DFT (r2SCAN) run on CuP (space group Cmcm, #63) finished: energy of formation = 0.0 eV/atom